Formula & Symmetry & Method & Largest atomic moment [μB] & Magnetisation [T] \\
\hline
La2NiGaO6 & C2/m & r2SCAN+U & 1.06 & 0.10 \\